Simulation summary

crystal; theory; remark; electron barrier [eV]; hole barrier [eV]
Sn(110) [I41/amd] contact to BaZrN2(001) [P4/nmm]; r²SCAN+rVV10 with HSE06 band edges; this method failed a lab check: a barrier's change between two metals on one substrate; 0.122; 1.86